SnCSi6 (Pm) | GGA-PBEsol | transverse acoustic velocity v_T in polycrystalline form: 4.321 km s⁻¹ | Debye temperature from elastic wave velocities: 536.8 K
CrMo3 (Fm-3m) | MACE-MPA-0 (machine-learned potential) | transverse acoustic velocity v_T in polycrystalline form: 3.351 km s⁻¹ | Debye temperature from elastic wave velocities: 457.5 K
PdPt3Se8 (R-3) | MACE-MPA-0 (machine-learned potential) | transverse acoustic velocity v_T in polycrystalline form: 1.785 km s⁻¹ | Debye temperature from elastic wave velocities: 220.1 K
Bi2Sb2SeSTe4 (Cm) | MACE-MPA-0 (machine-learned potential) | transverse acoustic velocity v_T in polycrystalline form: 1.259 km s⁻¹ | Debye temperature from elastic wave velocities: 128.7 K